We ran r2SCAN on r2SCAN+rVV10 geometries on a surface Hf atom (bonded to 6 O, and to O of the adsorbate; 1.8 Å below the adsorbate-free surface's top heavy atom; one of 3 alike) beside intact adsorbed Ti(OMe)4 on hydroxylated monoclinic HfO2(-111), with 2.3 terminal OH and 2.3 bridging OH per nm² (coverage 0.76 per nm²) (remark: a bond of the surface opens) and found that its Bader charge of Hf (ground state) is 2.66 e, its Bader charge of Hf (with the core hole, counting its charge) is 2.81 e and its range of the initial-state Hf 4f7/2 shifts over the like atoms (highest less lowest) is 0.18 eV.